First-principles data

Q: What does DFT (LDA) give for MoSi₂Ti (Pmm2)?
A: The lowest ω_opt(Γ) (< 0 if imaginary) is 186.0 cm^-1.

Q: What does SevenNet-0+D3(BJ) (machine-learned potential) give for In6GaPAs6 (Imm2)?
A: The B_0 is 53 GPa.